Relaxed structures from a DFT study of Al on C's site next to O on C's site in C (Fd-3m)

They can include metastable forms, forms that only their symmetry keeps from distorting, and reference structures, such as a clean host or a free molecule. Many lattices were held, and may come from another functional. Learned potentials proposed many of the starting structures, and made any amorphous part.

A supercell with the defect (1 Al, 94 C and 1 O atoms, net moment 1 μB), relaxed in r2SCAN:
96
Lattice="-7.1196 3.5598 3.5598 -7.1196 -5.3397 1.7799 0 1.7799 8.8994" pbc="T T T"
C -4.004 -2.22 1.336
C -2.21 -0.464 1.304
C -6.672 -4.89 2.228
C -4.897 -3.104 2.239
C -3.124 -1.33 2.216
C -1.348 0.448 2.212
C -5.04 0.333 2.328
C -7.566 -4.008 3.117
C -5.788 -2.232 3.123
C -4.027 -0.458 3.126
C -7.554 -0.435 3.121
C -5.81 1.322 3.146
C -2.2 1.361 3.136
C -6.675 -3.122 4.015
C -8.43 -1.307 4.009
C -4.896 -1.347 4.016
C -6.692 0.453 4.028
C -3.12 0.456 4
C -8.434 2.208 4.001
C -4.893 2.231 4.011
C -10.129 -2.985 4.116
C -11.099 -2.181 4.935
C -7.553 -2.222 4.902
C -4.003 -2.215 4.889
C -9.339 -0.432 4.904
C -5.783 -0.448 4.891
C -2.225 -0.439 4.884
C -7.568 1.326 4.9
C -4.004 1.338 4.892
C -5.784 3.115 4.896
C -8.429 -3.119 5.809
C -10.237 -1.305 5.818
C -6.676 -1.329 5.786
C -3.112 -1.331 5.773
C -4.897 0.431 5.768
C -1.329 0.446 5.779
C -8.464 0.453 5.793
C -6.683 2.219 5.777
C -3.116 2.225 5.788
C -5.788 1.304 6.644
C -7.54 -4.01 6.689
C -9.34 -2.221 6.687
C -5.778 -2.205 6.673
C -3.997 -0.456 6.653
C -11.123 -0.431 6.693
C -7.573 -0.444 6.676
C -9.356 1.34 6.673
C -2.217 1.331 6.662
C -7.586 3.114 6.653
C -3.115 0.413 7.53
C -4.906 2.177 7.537
C -6.68 -3.076 7.567
C -12.018 -1.336 7.572
C -8.467 -1.329 7.572
C -4.892 -1.323 7.563
C -6.687 0.434 7.559
C -10.246 0.454 7.571
C -8.471 2.222 7.557
C -6.682 3.977 7.559
C -5.934 2.914 8.303
C -7.562 -2.208 8.445
C -7.597 1.305 8.449
C -3.988 1.283 8.405
C -11.138 -2.231 8.46
C -12.897 -0.457 8.465
C -9.364 -0.442 8.461
C -5.787 -0.444 8.453
C -3.018 2.104 9.195
C -8.433 -3.108 9.316
C -6.68 -1.329 9.348
C -8.474 0.432 9.347
C -4.9 0.434 9.343
C -12.01 0.476 9.332
C -6.703 2.182 9.336
C -10.255 -1.344 9.359
C -9.319 -2.249 10.203
C -7.584 -0.461 10.24
C -11.081 -0.317 10.211
C -9.324 1.358 10.231
C -7.551 3.119 10.22
Al -4.054 3.139 10.182
C -5.783 -2.2 10.255
C -5.828 1.286 10.251
C -8.461 -1.343 11.127
O -12.011 -0.972 11.134
C -6.705 0.413 11.125
C -10.2 0.498 11.135
C -8.437 2.235 11.123
C -6.655 4.006 11.112
C -9.308 -0.406 12.038
C -11.112 1.367 12.023
C -9.332 3.113 12.005
C -7.549 4.902 12.003
C -12.919 -0.311 12.059
C -12.003 0.499 12.942
C -10.226 2.239 12.91

A supercell with the defect (1 Al, 94 C and 1 O atoms, net moment 1 μB), relaxed in HSE06:
96
Lattice="-7.1196 3.5598 3.5598 -7.1196 -5.3397 1.7799 0 1.7799 8.8994" pbc="T T T"
C -4.005 -2.22 1.336
C -2.209 -0.465 1.304
C -6.672 -4.89 2.227
C -4.897 -3.104 2.239
C -3.124 -1.33 2.217
C -1.348 0.448 2.212
C -5.043 0.33 2.33
C -7.566 -4.008 3.117
C -5.788 -2.232 3.123
C -4.026 -0.459 3.127
C -7.554 -0.435 3.121
C -5.811 1.323 3.147
C -2.2 1.361 3.137
C -6.675 -3.122 4.015
C -8.43 -1.306 4.009
C -4.896 -1.348 4.016
C -6.692 0.453 4.028
C -3.12 0.456 4
C -8.433 2.208 4
C -4.893 2.231 4.01
C -10.127 -2.982 4.118
C -11.1 -2.18 4.936
C -7.553 -2.222 4.902
C -4.003 -2.216 4.89
C -9.339 -0.432 4.905
C -5.784 -0.448 4.891
C -2.225 -0.439 4.885
C -7.568 1.326 4.901
C -4.004 1.338 4.892
C -5.784 3.115 4.896
C -8.429 -3.118 5.809
C -10.236 -1.304 5.819
C -6.677 -1.328 5.786
C -3.112 -1.332 5.773
C -4.896 0.431 5.767
C -1.328 0.446 5.779
C -8.464 0.453 5.793
C -6.682 2.219 5.777
C -3.116 2.225 5.788
C -5.789 1.304 6.644
C -7.541 -4.01 6.689
C -9.341 -2.22 6.687
C -5.779 -2.204 6.672
C -3.997 -0.456 6.652
C -11.124 -0.43 6.694
C -7.574 -0.444 6.676
C -9.356 1.339 6.673
C -2.217 1.331 6.662
C -7.586 3.114 6.653
C -3.114 0.412 7.53
C -4.905 2.176 7.536
C -6.68 -3.076 7.566
C -12.018 -1.336 7.572
C -8.467 -1.328 7.573
C -4.892 -1.323 7.562
C -6.686 0.434 7.559
C -10.246 0.454 7.572
C -8.471 2.222 7.557
C -6.683 3.977 7.558
C -5.935 2.912 8.302
C -7.562 -2.208 8.445
C -7.597 1.305 8.449
C -3.988 1.281 8.403
C -11.138 -2.231 8.461
C -12.898 -0.457 8.465
C -9.365 -0.443 8.462
C -5.787 -0.444 8.453
C -3.015 2.101 9.192
C -8.432 -3.108 9.315
C -6.68 -1.329 9.348
C -8.474 0.432 9.347
C -4.899 0.434 9.342
C -12.011 0.477 9.332
C -6.705 2.18 9.337
C -10.256 -1.344 9.36
C -9.318 -2.249 10.201
C -7.584 -0.462 10.239
C -11.087 -0.319 10.217
C -9.325 1.358 10.231
C -7.551 3.119 10.22
Al -4.054 3.137 10.182
C -5.783 -2.2 10.254
C -5.83 1.284 10.251
C -8.461 -1.344 11.127
O -12.01 -0.963 11.134
C -6.706 0.412 11.126
C -10.2 0.499 11.136
C -8.437 2.235 11.123
C -6.653 4.006 11.11
C -9.307 -0.405 12.037
C -11.111 1.368 12.023
C -9.331 3.114 12.005
C -7.548 4.902 12.002
C -12.914 -0.312 12.053
C -12.002 0.5 12.942
C -10.226 2.239 12.91

A supercell with the defect (1 Al, 94 C and 1 O atoms, net moment 1 μB), relaxed in PBEsol:
96
Lattice="-7.1196 3.5598 3.5598 -7.1196 -5.3397 1.7799 0 1.7799 8.8994" pbc="T T T"
C -4.004 -2.22 1.336
C -2.208 -0.466 1.305
C -6.672 -4.89 2.228
C -4.897 -3.104 2.239
C -3.124 -1.33 2.217
C -1.348 0.448 2.213
C -5.046 0.327 2.335
C -7.566 -4.008 3.117
C -5.788 -2.232 3.124
C -4.025 -0.458 3.127
C -7.553 -0.435 3.121
C -5.81 1.324 3.147
C -2.201 1.36 3.136
C -6.676 -3.122 4.015
C -8.43 -1.306 4.009
C -4.896 -1.348 4.016
C -6.692 0.453 4.029
C -3.12 0.455 3.999
C -8.432 2.208 4.001
C -4.893 2.231 4.01
C -10.128 -2.982 4.118
C -11.101 -2.181 4.935
C -7.554 -2.222 4.902
C -4.002 -2.215 4.889
C -9.339 -0.433 4.905
C -5.783 -0.448 4.891
C -2.224 -0.438 4.885
C -7.568 1.326 4.902
C -4.003 1.338 4.892
C -5.784 3.115 4.896
C -8.429 -3.119 5.809
C -10.237 -1.304 5.819
C -6.677 -1.328 5.786
C -3.112 -1.332 5.773
C -4.896 0.432 5.768
C -1.328 0.446 5.779
C -8.465 0.453 5.794
C -6.682 2.22 5.778
C -3.116 2.225 5.788
C -5.789 1.304 6.645
C -7.54 -4.009 6.689
C -9.341 -2.221 6.687
C -5.779 -2.204 6.672
C -3.997 -0.457 6.652
C -11.124 -0.43 6.694
C -7.574 -0.444 6.676
C -9.356 1.34 6.674
C -2.216 1.331 6.662
C -7.585 3.113 6.654
C -3.114 0.411 7.529
C -4.904 2.178 7.539
C -6.681 -3.074 7.566
C -12.018 -1.336 7.572
C -8.468 -1.328 7.573
C -4.892 -1.323 7.562
C -6.686 0.434 7.56
C -10.246 0.454 7.571
C -8.47 2.223 7.558
C -6.68 3.977 7.561
C -5.93 2.915 8.307
C -7.563 -2.207 8.445
C -7.596 1.306 8.448
C -3.988 1.28 8.404
C -11.137 -2.231 8.461
C -12.897 -0.456 8.465
C -9.365 -0.442 8.461
C -5.787 -0.444 8.453
C -3.012 2.097 9.19
C -8.431 -3.108 9.314
C -6.681 -1.328 9.348
C -8.474 0.432 9.347
C -4.9 0.434 9.343
C -12.011 0.478 9.33
C -6.701 2.182 9.338
C -10.256 -1.343 9.36
C -9.318 -2.248 10.202
C -7.585 -0.462 10.239
C -11.082 -0.317 10.211
C -9.324 1.359 10.23
C -7.55 3.119 10.221
Al -4.058 3.134 10.179
C -5.783 -2.199 10.255
C -5.829 1.284 10.251
C -8.462 -1.344 11.127
O -12.021 -0.969 11.124
C -6.707 0.412 11.126
C -10.201 0.497 11.136
C -8.437 2.235 11.123
C -6.653 4.007 11.111
C -9.308 -0.406 12.037
C -11.111 1.367 12.023
C -9.331 3.113 12.005
C -7.549 4.902 12.003
C -12.919 -0.311 12.057
C -12.002 0.499 12.942
C -10.226 2.239 12.91

A supercell with the defect (1 Al, 94 C and 1 O atoms, net moment 1 μB), relaxed in RPBE:
96
Lattice="-7.1196 3.5598 3.5598 -7.1196 -5.3397 1.7799 0 1.7799 8.8994" pbc="T T T"
C -4.004 -2.22 1.337
C -2.209 -0.465 1.305
C -6.672 -4.89 2.228
C -4.897 -3.104 2.239
C -3.124 -1.33 2.217
C -1.348 0.448 2.213
C -5.043 0.329 2.332
C -7.567 -4.008 3.117
C -5.788 -2.232 3.124
C -4.025 -0.458 3.126
C -7.554 -0.435 3.121
C -5.81 1.324 3.147
C -2.201 1.36 3.136
C -6.676 -3.122 4.015
C -8.43 -1.306 4.01
C -4.896 -1.347 4.016
C -6.692 0.453 4.029
C -3.12 0.456 3.999
C -8.433 2.208 4.001
C -4.893 2.231 4.01
C -10.129 -2.983 4.116
C -11.101 -2.181 4.935
C -7.554 -2.222 4.902
C -4.002 -2.215 4.889
C -9.339 -0.433 4.905
C -5.783 -0.448 4.891
C -2.224 -0.438 4.885
C -7.568 1.326 4.902
C -4.003 1.338 4.892
C -5.784 3.115 4.896
C -8.429 -3.118 5.809
C -10.236 -1.304 5.818
C -6.677 -1.329 5.786
C -3.111 -1.331 5.773
C -4.896 0.432 5.768
C -1.328 0.446 5.779
C -8.464 0.453 5.794
C -6.682 2.22 5.778
C -3.116 2.226 5.788
C -5.789 1.304 6.645
C -7.54 -4.009 6.689
C -9.341 -2.221 6.687
C -5.779 -2.205 6.672
C -3.997 -0.456 6.652
C -11.124 -0.43 6.693
C -7.574 -0.444 6.676
C -9.355 1.34 6.673
C -2.216 1.331 6.663
C -7.585 3.114 6.654
C -3.114 0.412 7.53
C -4.904 2.178 7.538
C -6.682 -3.075 7.566
C -12.018 -1.335 7.572
C -8.468 -1.328 7.572
C -4.892 -1.323 7.563
C -6.686 0.434 7.56
C -10.246 0.454 7.571
C -8.47 2.223 7.558
C -6.681 3.977 7.56
C -5.932 2.914 8.305
C -7.563 -2.207 8.445
C -7.596 1.306 8.449
C -3.988 1.282 8.405
C -11.137 -2.231 8.461
C -12.897 -0.456 8.465
C -9.364 -0.442 8.461
C -5.787 -0.444 8.453
C -3.013 2.099 9.193
C -8.432 -3.108 9.315
C -6.68 -1.328 9.348
C -8.474 0.432 9.347
C -4.899 0.434 9.343
C -12.011 0.477 9.33
C -6.702 2.183 9.337
C -10.255 -1.343 9.359
C -9.319 -2.248 10.202
C -7.584 -0.462 10.239
C -11.079 -0.317 10.208
C -9.324 1.359 10.23
C -7.55 3.12 10.221
Al -4.056 3.134 10.18
C -5.783 -2.199 10.255
C -5.829 1.285 10.251
C -8.462 -1.344 11.127
O -12.022 -0.975 11.123
C -6.706 0.412 11.126
C -10.2 0.497 11.136
C -8.437 2.235 11.123
C -6.654 4.007 11.112
C -9.308 -0.406 12.037
C -11.112 1.367 12.023
C -9.331 3.113 12.005
C -7.549 4.902 12.004
C -12.922 -0.311 12.06
C -12.002 0.498 12.942
C -10.226 2.239 12.91
